DFT results

C7H7N5O2S (P-1) (under 6 GPa) was studied in r²SCAN+D3(BJ) (remark: without LO-TO splitting), where its ω_max(Γ) equals 3606 1/cm. SbAl4PAs4 (Imm2) was studied in SCAN, where its density of states N(E) averaged over approximately EF ± 0.2 eV equals 0.218 states/eV per atom. Al4InPSb4 (I-4) was studied in MACE-MPA-0 (machine-learned potential), where its formation energy per atom equals -0.21 eV atom⁻¹. ScGe3O6H3 (R3m) (at 6 GPa) was studied in DFT-r2SCAN, where its lattice parameter a equals 10.98 Å, its cell length c equals 4.460 Å, its density equals 3.871 g/cm^3, its mean nearest-neighbor separation equals 1.402 Å, its minimum first-shell coordination distance d_min of Sc equals 2.006 Å and its d_max from Sc to its first coordination shell equals 2.193 Å. Within MN12-SX, C5As4 (R3c) (at 4 GPa) is found to have a calculated bandgap of 0.00 eV. Within DFT-PBEsol, WVB4 (Pmmm) is found to have a bulk modulus of 322 GPa. Within DFT-r2SCAN, W5Mo7 (P2/m) (-1% biaxial strain in the (001) plane) (remark: doubtful) is found to have a density of states N(E) averaged over approximately EF ± 0.4 eV of 0.500 states/eV per atom. Within r²SCAN-L, Al3Ga3N4Sb2 (P3m1) is found to have a density of states N(E) averaged over approximately EF ± 0.4 eV of 0.199 states/eV per atom. Within DFT-r2SCAN, AlIrMnNb (F-43m) is found to have a bulk modulus of 242 GPa. Within rev-vdW-DF2, ZnSn2O3 (P21/m) is found to have an average volume per atom of 18.0 Å3/atom. CoTeCl (C2/m) was studied in MS-B86bl (remark: doubtful: it includes the strain energy of another functional's geometry), where its formation energy per atom equals -0.38 eV atom⁻¹. Within DFT-PBEsol, CaCuCl6 (R-3) (remark: doubtful: the average over energy may be far from the value at the Fermi level itself, and can even change the other way) is found to have a density of states N(E) averaged over approximately EF ± 0.2 eV of 0.881 states/eV per atom and a degree of spin polarisation around EF of 26.68 %. In3GaAl6As6Sb4 (C2) (+2% uniaxial strain along [100]) was studied in PET-OMAD-S (machine-learned potential), where its E_strained − E_unstrained equals 1.805 meV/atom and its uniaxial stress (+ tensile, − compressive) equals 1.081 GPa. Ni3Pt5 (I-4m2) was studied in MACE-MPA-0 (machine-learned potential) (remark: without LO-TO splitting), where its ω_max(Γ) equals 199 1/cm. cubic Ti2MgO4 was studied in DFT-PBEsol (remark: doubtful), where its average volume per atom equals 10.7 Å3/atom. Co4NbGe3 (I4/mmm) was studied in DFT-HSE06 (remark: doubtful: it relaxed to a cell whose proportions differ from the given one's by over 8%), where its formation energy per atom equals -0.13 eV atom⁻¹. CaLaGaSi (Amm2) was studied in DFT-r2SCAN, where its density of states N(E) averaged over approximately EF ± 0.2 eV equals 0.376 states/eV per atom, its average band velocity magnitude at EF equals 3.337 10⁵ m/s, its Hill shear modulus equals 37.13 GPa, its aggregate Young's modulus Y (VRH) equals 91.25 GPa, its Poisson's ratio (Voigt–Reuss–Hill average) equals 0.229 and its speed of sound (longitudinal, polycrystalline) equals 4.889 km/s. Within DFT-r2SCAN, A15 Mo3Al (Pm-3n) (+1% uniaxial strain along [111]) is found to have a lattice parameter a of 4.957 Å, a density of 8.584 g/cm^3, a mean nearest-neighbor separation of 2.550 Å, a minimum first-shell coordination distance d_min of Al of 2.763 Å, a d_max from Al to its first coordination shell of 2.779 Å and a strain averaged over the two transverse directions of -0.292 %. In experiments on unstrained Mo3Al (A15, Pm-3n), a = 4.95 Å. In experiments on unstrained Mo3Al (Pm-3n), the density is 8.619 g/cm³ (X-ray). Within DFT-PBEsol, Ag3Ca4Ge (R-3m) (+1.6% strain applied along the [11-20] axis) is found to have a density of states N(E) averaged over approximately EF ± 0.2 eV of 0.429 states/eV per atom, an E_strained − E_unstrained of 1.173 meV/atom and a uniaxial stress (+ tensile, − compressive) of 1.065 GPa. AgY2Mg (I-4m2) was studied in DFT-r2SCAN, where its density equals 4.984 g/cm^3, its mean nearest-neighbor separation equals 3.075 Å, its lattice parameter a equals 7.600 Å and its cell length c equals 14.30 Å. Al9CoRuTa (R3) was studied in DFT-PBEsol, where its magnetization M equals 0.12 Bohr magnetons per atom. Within CHGNet 0.3.0 (machine-learned potential), NbMn2NiO6 (P1) (remark: without LO-TO splitting) is found to have an ω_max(Γ) of 622 1/cm. Within PET-OMat-S (machine-learned potential), In2AgAu3Sn3 (P3m1) is found to have a Hill shear modulus of 12.79 GPa, an aggregate Young's modulus Y (VRH) of 35.80 GPa, an elastic stiffness constant C11 of 78.58 GPa, an elastic stiffness constant C12 of 50.91 GPa, an elastic stiffness constant C13 of 48.82 GPa and an elastic stiffness constant C33 of 82.08 GPa. nickel trialuminide (Pmmm) (-1.6% isotropic strain within the (001) plane) was studied in DFT-r2SCAN, where its average volume per atom equals 13.6 Å3/atom.